Computed values

HSE06 predicts that an interfacial Zn_Ge or Zn_Si defect in the Si<sub>0.5</sub>Ge<sub>0.5</sub>/Si(111) heterostructure (1.95 × 10¹⁴ atoms per square centimeter) (remark: the alloy is an ordered stand-in) has a ΔE<sub>seg</sub> (bulk Si → interface) of -0.53 eV, a segregation energy from bulk Si<sub>0.5</sub>Ge<sub>0.5</sub> of 0.06 eV and a transfer energy from bulk Si to bulk Si<sub>0.5</sub>Ge<sub>0.5</sub> of -0.59 eV.

HSE06 gives P in place of Ge at the interface of GaAs on Ge(110) (1.46×10¹⁴ per cm²) a ΔE<sub>seg</sub> (bulk Ge → interface) of -0.13 eV.

HSE06 gives Sn_Ge or Sn_Si substitutional defect at the CoSi<sub>2</sub>(001)/Si<sub>0.5</sub>Ge<sub>0.5</sub>(001) interface (1.62 × 10¹⁴ atoms per square centimeter) (remark: the contact is strongly strained; an idealized interface; the same calculation in r2SCAN failed its lab check) a segregation energy from bulk Si<sub>0.5</sub>Ge<sub>0.5</sub> of -0.03 eV, a segregation energy from bulk CoSi<sub>2</sub> of -0.87 eV and a partitioning energy (bulk CoSi<sub>2</sub> minus bulk Si<sub>0.5</sub>Ge<sub>0.5</sub>) of 0.83 eV.

r²SCAN gives P substituting for Si at the TiC(111)/4H-SiC(000-1) interface (3.05 × 10¹⁴ atoms per square centimeter) (remark: a nearly equal site gives another shift; the reference site may not be converged; an idealized interface; this method failed its lab check on Si and Ge) an energy change on moving the dopant from bulk 4H-SiC to the interface of -0.24 eV.

r²SCAN gives Mg impurity on the Ga site at the Pt(311)/GaN(10-10) interface (2.02 × 10¹⁴ atoms per square centimeter) (remark: the reference site may not be converged; an idealized interface; this method failed its lab check on Si and Ge) a segregation energy from bulk GaN of -1.33 eV.

r²SCAN gives Si(001)/WSi<sub>2</sub>(110) heterointerface with Ga atoms occupying Si sites (1.12 × 10¹⁴ atoms per square centimeter) (remark: an idealized interface; this method failed its lab check) a ΔE<sub>seg</sub> (bulk Si → interface) of -1.05 eV, a segregation energy from bulk WSi<sub>2</sub> of -0.83 eV, a transfer energy from bulk Si to bulk WSi<sub>2</sub> of -0.21 eV and a Schottky barrier height change for electrons relative to the clean interface of -0.04 eV.

HSE06 predicts that S on the shared Ge/Si sublattice at the interface of NiSi<sub>0.5</sub>Ge<sub>0.5</sub>(10-1) with Si<sub>0.5</sub>Ge<sub>0.5</sub>(111) (1.88 × 10¹⁴ atoms per square centimeter) (remark: another sort of site lies lower; an idealized interface; the same calculation in r2SCAN failed its lab check) has a segregation energy from bulk Si<sub>0.5</sub>Ge<sub>0.5</sub> of -3.08 eV, a segregation energy from bulk NiSi<sub>0.5</sub>Ge<sub>0.5</sub> of -1.93 eV, a partitioning energy (bulk NiSi<sub>0.5</sub>Ge<sub>0.5</sub> minus bulk Si<sub>0.5</sub>Ge<sub>0.5</sub>) of -1.16 eV and a Schottky barrier height change for electrons relative to the clean interface of -0.11 eV.

r²SCAN predicts that Si(110)/TiSi(010) heterointerface with Sb atoms occupying Si sites (1.59 × 10¹⁴ atoms per square centimeter) (remark: the contact is strongly strained; an idealized interface; this method failed its lab check) has a ΔE<sub>seg</sub> (bulk Si → interface) of -1.40 eV, a segregation energy from bulk TiSi of -2.34 eV and a transfer energy from bulk Si to bulk TiSi of 0.94 eV.

HSE06 predicts that O_i at the Al(001)/Ge(001) interface (1.55 × 10¹⁴ atoms per square centimeter) (remark: an idealized interface; the same calculation in r2SCAN failed its lab check) has a ΔE<sub>seg</sub> (bulk Ge → interface) of -2.40 eV, a ΔE<sub>seg</sub> (bulk Al → interface) of -0.03 eV, a partitioning energy (bulk Al minus bulk Ge) of -2.38 eV and a Schottky barrier height change for electrons relative to the clean interface of 0.02 eV.

r²SCAN gives N-for-C substitution at the interface of an Ti(0001) film on 4H-SiC(0001) (0.76 × 10¹⁴ atoms per square centimeter) (remark: the reference site may not be converged; an idealized interface; this method failed its lab check on Si and Ge) an energy change on moving the dopant from bulk 4H-SiC to the interface of -0.97 eV.

HSE06 gives beryllium sitting on aluminum or gallium sites where the AlAs layer meets the underlying GaAs(001) (1.56 × 10¹⁴ atoms per square centimeter) a segregation energy from bulk GaAs of 0.06 eV, a segregation energy from bulk AlAs of -0.34 eV and a partitioning energy (bulk AlAs minus bulk GaAs) of 0.39 eV.

r²SCAN predicts that substitutional C on Ge or Si sites at the Ge/Si(001) interface (0.84 × 10¹⁴ atoms per square centimeter) has a ΔE<sub>seg</sub> (bulk Si → interface) of -0.04 eV, a ΔE<sub>seg</sub> (bulk Ge → interface) of -0.39 eV and a change in band offsets (germanium relative to silicon) of 0.00 eV.

r²SCAN predicts that Se in place of N at the interface of In0.25Ga0.75N on GaN(0001) (0.95×10¹⁴ per cm²) has a segregation energy from bulk GaN of -0.78 eV and a segregation energy from bulk In<sub>0.25</sub>Ga<sub>0.75</sub>N of -0.18 eV.

r²SCAN predicts that palladium substitution for cobalt at the CoSi<sub>2</sub>(001)/Si<sub>0.5</sub>Ge<sub>0.5</sub>(001) interface (0.81 × 10¹⁴ atoms per square centimeter) (remark: the contact is strongly strained; an idealized interface; this method failed its lab check) has a segregation energy from bulk CoSi<sub>2</sub> of 0.25 eV.

HSE06 predicts that Pb in place of Ge or Si at the interface of Ge on Si(110) (1.59×10¹⁴ per cm²) has a ΔE<sub>seg</sub> (bulk Si → interface) of 0.00 eV, a ΔE<sub>seg</sub> (bulk Ge → interface) of -0.02 eV, a partitioning energy (bulk Ge minus bulk Si) of 0.02 eV and a change in band offsets (germanium relative to silicon) of -0.01 eV.

r²SCAN gives In in place of Ga at the interface of Pd(001) on GaAs(001) (1.56×10¹⁴ per cm²) (remark: an idealized interface; this method failed its lab check on Si and Ge) a segregation energy from bulk GaAs of -0.09 eV and a Schottky barrier height change for electrons relative to the clean interface of 0.04 eV.